compound; space group; system; functional; remark; nuclear quadrupole coupling constant CQ of ⁷³Ge [MHz]; spin density integrated over the atom's Voronoi cell [electrons]
rutile GeO2; P42/mnm; Mo on Ge's site, charge 0, spin 1, about D2h symmetry, nucleus: Ge with 6 O at 1.86 to 1.92 Å, 2.92 Å from the atom with the most spin, mean of 2 alike; DD-PBE0 on HSE06 geometries; -; -22.3; 0.013
alpha-aluminum(III) oxide; -; Cl dopant on an O site neighboring a Ge dopant on an Al site, charge +1, spin 1/2, about C1 symmetry, nucleus: Ge with 5 O at 1.83 to 2.21 Å and 1 Cl at 2.38 Å, part of the defect and with the most spin; r2SCAN on HSE06 geometries; this charge is never the stable one; 34.7; 0.387